PET-OMat-S+D3(BJ) (machine-learned potential) gives Ag3Ga2AlS6 (I-4) a ΔEf of -0.66 eV atom⁻¹.

DFT-PBEsol gives Cd2Zn3S4Se (I-4m2) a ΔEf of -0.69 eV atom⁻¹.

DFT-PBEsol predicts that W3GeSi5 (I4mm) has a ΔEf of -0.37 eV atom⁻¹.

PET-OMat-S+D3(BJ) (machine-learned potential) gives an ultrathin sheet of Br6Mg2V (C2/m) (thickness 1 layer) a ΔEf of -1.48 eV atom⁻¹.

DFT-r2SCAN gives Pd8Si (I4/mmm) a ΔEf of -0.20 eV atom⁻¹.

r2SCAN+rVV10 gives FeNiSe4 (C2/m) a ΔEf of -0.29 eV atom⁻¹.

r2SCAN+rVV10 predicts that Ti2Co2Cu (P4/mbm) (remark: doubtful: it includes the strain energy of another functional's geometry) has a ΔEf of -0.15 eV atom⁻¹.

SCAN+rVV10 gives AsFr4HgP (P2_1/m) (remark: doubtful: it includes the strain energy of another functional's geometry) a ΔEf of -0.48 eV atom⁻¹.